| formula | system | method | remark | peak cross-section of the O K-edge absorption (1st of 2 peaks) [Mb] | peak cross-section of the O K-edge absorption (2nd of 2 peaks) [Mb] |
|---|---|---|---|---|---|
| low-density amorphous InGaZnO₄ (5.53 g/cm³) | O atom (neighbours Ga at 1.83 Å (which has 4 O), Ga at 1.88 Å (4 O), Zn at 2.07 Å (5 O); 3.77 Å from the defect) at an O vacancy (charge 0; the missing O was bonded to 1 In, 2 Ga and 1 Zn; nearest metals Zn at 1.5 Å, Ga at 1.7 Å, Ga at 2.3 Å, In at 2.4 Å and Ga at 3.7 Å), 1 eV line broadening, absolute energy scale set by the measured peak of ZnO | r2SCAN with half a core hole | not checked against measurements; a learned potential made the glass | 1.49 | 0.95 |